Zn2PtO4 [Imma]
functional: HSE06 with spin-orbit coupling
DOS effective mass of electrons in the n region: 0.49 m_0
theoretical Eg^dir − Eg: 0.37 eV

Mg4SiS6 [Cc]
functional: HSE06 with spin-orbit coupling
DOS effective mass of electrons in the n region: 0.38 m_0
theoretical Eg^dir − Eg: 0.00 eV

ZnBe2Te3 [Cc]
functional: HSE06 with spin-orbit coupling
DOS effective mass of electrons in the n region: 1.11 m_0
theoretical Eg^dir − Eg: 0.55 eV

stannite Cu2CdSiTe4 [I-42m]
functional: HSE06 with spin-orbit coupling
DOS effective mass of electrons in the n region: 0.44 m_0
theoretical Eg^dir − Eg: 0.03 eV

BiPtSbO6 [P-31c]
functional: HSE06 with spin-orbit coupling
DOS effective mass of electrons in the n region: 2.45 m_0
theoretical Eg^dir − Eg: 0.05 eV

CsCu5Se3 [Pmma]
functional: HSE06 with spin-orbit coupling
DOS effective mass of electrons in the n region: 0.64 m_0
theoretical Eg^dir − Eg: 0.03 eV

ZnInAsSe [R3m]
functional: HSE06 with spin-orbit coupling
DOS effective mass of electrons in the n region: 0.12 m_0
theoretical Eg^dir − Eg: 0.00 eV

Ca2SnO4 [Pbam]
functional: HSE06 with spin-orbit coupling
DOS effective mass of electrons in the n region: 0.40 m_0
theoretical Eg^dir − Eg: 0.07 eV

FeSi4P4 [P1]
functional: HSE06 with spin-orbit coupling
DOS effective mass of electrons in the n region: 0.93 m_0
theoretical Eg^dir − Eg: 0.33 eV

InGeSe3 [P-31m]
functional: HSE06 with spin-orbit coupling
DOS effective mass of electrons in the n region: 0.19 m_0
theoretical Eg^dir − Eg: 0.20 eV

CdBe4Te5 [I-4m2]
functional: HSE06 with spin-orbit coupling
DOS effective mass of electrons in the n region: 0.67 m_0
theoretical Eg^dir − Eg: 0.00 eV

CdBeTe2 [Pna21]
functional: HSE06 with spin-orbit coupling
DOS effective mass of electrons in the n region: 0.93 m_0
theoretical Eg^dir − Eg: 0.00 eV

wurtzite LiBr
functional: HSE06 with spin-orbit coupling
DOS effective mass of electrons in the n region: 0.43 m_0
theoretical Eg^dir − Eg: 0.00 eV

In2Te2Se [Cc]
functional: HSE06 with spin-orbit coupling
DOS effective mass of electrons in the n region: 0.20 m_0
theoretical Eg^dir − Eg: 0.00 eV

defect chalcopyrite ZnGa2Se4
functional: HSE06 with spin-orbit coupling
DOS effective mass of electrons in the n region: 0.21 m_0
theoretical Eg^dir − Eg: 0.00 eV

ilmenite CdTiO3 [R-3]
functional: HSE06 with spin-orbit coupling
DOS effective mass of electrons in the n region: 7.66 m_0
theoretical Eg^dir − Eg: 0.11 eV